Simulation summary

- Mo2SSe3, sheet: GFN1-xTB (tight binding) mh* (harmonic average over directions) 1.964 m₀
- ScCu3In2O6 (space group C2/m, No. 12): SevenNet-0+D3(BJ) (machine-learned potential) volume per atom 13.6 Å^3/atom
- WMoP2Cl2 (space group P-6m2, No. 187), under 1.5 GPa pressure: PBE+D3(BJ) calculated bandgap energy 0.00 eV
- LaRh3B (space group Pm-3m), +0.75% uniaxial strain along [001]: revPBE DOS near EF (about ±0.2 eV) 0.783 states/eV per atom, energy relative to the unstrained structure 0.603 meV/atom, uniaxial stress σ (positive in tension) 1.575 GPa
- Ta2N (space group P63/mmc), on the lattice of Re2N: DFT (PBE) average distance from each atom to its closest neighbor 2.129 Å, mean distance d_avg of the 3 nearest atoms from the Ta site 2.129 Å
- Y2BiO2 (space group I4/mmm, No. 139), ε_biax = +0.75% in the (001) plane: DFT (PBE) energy relative to the unstrained structure 1.156 meV/atom, direction-averaged in-plane stress σip (positive for tension) 1.311 GPa
- MgSnO3 (space group I4/mcm): DFT-LDA formation energy -2.14 eV per atom
- chalcopyrite CuGaSe2: DFT (PBEsol) formation energy -0.46 eV per atom; vs measured: formation enthalpy = -316.6 kJ/mol
- Re2Fe21C6 (space group Fm-3m, No. 225): DFT (PBE) cell length a 10.45 Å
- PtAl2 (space group I4/mmm, No. 139): DFT (PBE) B0 146 GPa
- β-SnSe, ε_biax = -0.8% in the (010) plane: rev-vdW-DF2 (remark: without LO-TO splitting) ω_max(Γ) 157 cm-1
- SnGeS2 (space group Cm, No. 8): DFT (PBEsol) lowest zone-center optical phonon frequency (negative if imaginary) 56.25 cm-1
- Zn2STe (space group P63mc), P3m1 order with 50% unlike pairs: PBEsol+U (remark: doubtful: it includes the strain energy of another functional's geometry) total energy with respect to the P3m1 configuration with 25% unlike-atom pairs 3.908 meV/atom
- AlBN2 (space group P3m1): DFT (PBEsol) crystallographic density Dx 3.315 g/cc, average distance from each atom to its closest neighbor 1.641 Å, cell length a 2.853 Å, c 4.675 Å, mean distance d_avg of the 4 nearest atoms from the Al site 1.827 Å
- bcc Na: AM05 B0 10 GPa; vs measured: bulk modulus = 6.8 GPa (bcc, 298 K)
- Au3Sn (space group P-6m2, No. 187), under 5 GPa pressure: DFT-LDA DOS near EF (about ±0.2 eV) 0.309 states/eV per atom, average band velocity magnitude at EF 11.46 10⁵ m/s